Calculations on In₃NAs₂ (space group P3m1, #156) with rSCAN yield an electronic DOS in a window of about ±0.2 eV centered on the Fermi energy of 0.108 states/eV per atom.